Computed values

the reaction AlH3(N(CH3)3)* → AlH3* + N(CH3)3* on Ru(0001) precovered with 2.5 acac per nm², 1.59 nm² cell, acac: acetylacetonate; RPBE//rev-vdW-DF2 (remark: the barrier may be too high, as the path starts above the reactants' lowest state; only an estimate, as no saddle converged; the clean surface's cell may differ in width); transition-state destabilisation relative to the clean surface, both energies referenced to the gas (positive = less stable) 1.44 eV